Compound & Case & Functional & Remark & log10 of the unblocked reaction probability per gas-surface encounter at 300 °C (no blocking by the layer) \\
\hline
surface reaction Si2H6_ads → SiH3SiH2_ads + H_ads on Ru(0001) with 5.9 × 10¹⁴ cm⁻² of preadsorbed O & simulation cell of 1.02 nm² in the surface plane & harmonic transition-state theory on RPBE//rev-vdW-DF2 & - & 0.0 \\
surface reaction CH3CH2OH_ads → CH2CH2OH_ads + H_ads on Mo(110) with 5.3 × 10¹⁴ cm⁻² of preadsorbed Br & simulation cell of 1.12 nm² in the surface plane & harmonic transition-state theory on RPBE//rev-vdW-DF2 & any barrier to entering the layer is left out & -17.4 \\